First-principles data

Mg4CaSr5Ba6 [C2/m, #12] | PET-MAD-S 1.6 (machine-learned potential) | bulk modulus 11 GPa
Mg2SiO4 [I41/amd], Nb substituting for Mg, 1 in 8 | PBEsol (remark: doubtful: the moment doesn't fit the electron count, so bands are partly filled on this k-mesh) | net spin moment of the cell 2.716 μB | largest spin moment on one atom 1.789 μB
Pd9Ca2Sb4 [P-3m1, #164], yttrium-for-calcium substitution, 25% Y-doped | r²SCAN | lattice constant a 4.507 Å | lattice constant c 16.28 Å | mean distance from the doped site to its 14 nearest neighbours 3.201 Å | change in volume per atom -0.028 %
NiPt2TiZr2Ge3 [Imm2, #44] | PBEsol | bulk modulus 156 GPa
CsTl2NbTe2Se2 [Fmm2] | HSE06 | density 5.740 g/cm³ | mean distance to the nearest neighbour 2.808 Å | lattice constant a 10.74 Å | lattice constant b 12.29 Å | lattice constant c 9.183 Å | mean distance from Te to its nearest neighbour 2.635 Å
AuPd5Sr8 [I-4, #82] | HSE06 | formation energy -0.59 eV/atom
Bi2UO6 [P-3m1, #164], (11-20) face, thickness t = 3.9 Å | PBEsol | surface energy 0.28 J/m2
Pd3Fr2Te4 [Fmmm, #69], strontium-for-francium substitution, 1/8 substitution | PET-MAD-S 1.6 (machine-learned potential) | substitution energy -0.27 eV
RuTa2Sc [Immm, #71], (010) face, thickness t = 9.0 Å | r²SCAN+SOC (remark: doubtful: it includes the strain energy of another functional's geometry) | surface energy 2.19 J/m2
IrBa2O4 [I4/mmm, #139], selenium-for-oxygen substitution (next to 1 Ir), 1/20 substitution | HSE06 | substitution energy 2.65 eV
SrMgAu2Ge2 [P-3m1], (11-20) surface, 6.6 Å film | HSE06 | density of states within about 0.2 eV of the Fermi level 0.421 states/eV per atom
GaPd2RhSc4 [R-3m, #166], copper-for-palladium substitution, 1/8 substitution | PBEsol | density of states within about 0.4 eV of the Fermi level 0.634 states/eV per atom
GaBiTeO6 [P312, #149], (11-20) face, thickness t = 5.2 Å | HSEsol+SOC (remark: doubtful: it includes the strain energy of another functional's geometry) | surface energy 1.07 J/m2
HgBeS2 [Pna21, #33], (100) face, thickness t = 16.0 Å | HSE06 | ionization potential 6.59 eV
aluminum antimonide [F-43m, #216], rhenium-for-aluminum substitution, 1/16 substitution | MACE-MPA-0 (machine-learned potential) | substitution energy 3.18 eV
Zn2SeTe [Cm, #8], sulfur-for-tellurium substitution (site 2 of 3), 1/9 substitution | r²SCAN+D3(BJ)-ATM | substitution energy -0.78 eV
roquesite (copper indium sulfide), rhodium-for-indium substitution, 1/8 substitution | HSE06 | computed widest gap near the Fermi level 0.302 eV | computed gap between filled and empty levels 0.000 eV [experimental value: undoped CuInS2 (I-42d): band gap 1.53 eV (bulk)]
Y2PTe [R-3m, #166], (11-20) face, thickness t = 8.1 Å | r²SCAN | work function 3.21 eV
filled Re3B-type V3PN, (110) face, thickness t = 8.8 Å | PBEsol | surface energy 2.46 J/m2
KPO2H2 [C2/c, #15] | HSE06 | lattice constant a 7.357 Å | lattice constant b 7.469 Å | lattice constant c 7.245 Å
Sn6Rh4La [I-42m, #121] | r²SCAN | density of states within about 0.4 eV of the Fermi level 0.402 states/eV per atom
Nb4O5 [P42/nmc], W substituting for Nb, 1 in 16 | PBEsol | density of states within about 0.4 eV of the Fermi level 0.285 states/eV per atom
Sc2Fe2CSn2 [C2/m, #12] | PBEsol+DMFT | largest lasting moment of a d shell in the paramagnet 1.517 μB | largest instantaneous moment of a d shell 2.216 μB | mass enhancement of the quasiparticles 3.144
Ga5AlN3Sb3 [Cm], (010) surface, 5.6 Å film | PBEsol | electron affinity 4.30 eV
GaAu2Mg3Ca2 [Cm, #8], (010) face, thickness t = 10.9 Å | SOGGA | work function 3.32 eV
Ga4Au3AgZr2Mg4 [Pm, #6] | r²SCAN | reflectance at 589 nm 43.67 % | refractive index at 589 nm 3.172 | extinction coefficient at 589 nm 2.262 | refractive index at 193 nm 0.985 | extinction coefficient at 193 nm 1.957
ZrHf4C4 [I4/m, #87], phosphorus-for-carbon substitution, 1/16 substitution | r²SCAN | lattice constant a 7.450 Å | lattice constant c 4.655 Å | mean distance from the doped site to its 6 nearest neighbours 2.462 Å | change in volume per atom 2.253 %
La5P4As [Immm, #71], (100) face, thickness t = 8.5 Å | HISS+SOC (remark: doubtful: this k-mesh is coarse for a metal) | ionization potential 3.77 eV
Al2CrV3C2 [P3m1, #156] | PBEsol | computed band gap 0.00 eV
AgRhMg6 [I4/mmm, #139] | PET-OMat-S (machine-learned potential) | elastic constant C44 47.86 GPa | Poisson's ratio (Hill average) 0.282 | longitudinal speed of sound in a polycrystal 4.758 km/s | transverse speed of sound in a polycrystal 2.619 km/s | elastic Debye temperature 323.1 K
ZrSnS2Se2 [P-1], Bi substituting for Sn, 1 in 4 | rVV10 | substitution energy 0.53 eV
Al4GaP2As3 [Imm2, #44] | HSE06 | volume 21.8 Å³/atom